GaPd5Zr in No. 123 by PBEsol => bulk modulus 175 GPa
Cl3V in No. 15, under an applied pressure of 2 GPa by LDA => largest spin moment on one atom 1.881 μB